Simulation summary

formula, symmetry, system, experimental value, method, theoretical energy gap [eV]
BiTeI, P3m1, -, "optical gap 0.46 eV (light polarised E parallel to c, possibly direct transition)", rev-vdW-DF2, 1.11
SrCd2Br6, P-31m, -, -, rev-vdW-DF2, 2.84
LuCu2Si2, I4/mmm, -, "band gap 0 eV (a metal, no gap)", r2SCAN, 0.00
Li4TiS4, I-4, without spin polarization, -, r²SCAN+rVV10, 1.35
GaAlS3, Pnma, -, -, HSE06, 3.31
K6CuAsO2, C2/m, -, -, HSE06, 1.46
BiCdO2Cl, P21/m, -, -, r²SCAN+rVV10, 3.47
ZnSiSb2, I-42d, -, -, DD-RSH-CAM with spin-orbit coupling, 0.91
Ba2CuO2Br, R-3m, -, -, r²SCAN+rVV10, 2.49
BaLu4Rh5, P4/mmm, -, -, PBE, 0.00
BaMg2Sb2, Pnma, -, -, HSE06, 1.28
LaAu2, Imma, -, -, r²SCAN+rVV10, 0.00
InGaO3 II, -, -, "InGaO3 (β-Ga2O3 type, C2/m): band gap 3.3 eV (approximate)", HSE06, 3.31
LuAlS3, Pnma, -, -, HSE06, 3.80
SbTe3, C2, -, -, r²SCAN+rVV10, 0.25
Y4N2Te3, C2/m, -, -, r2SCAN, 1.25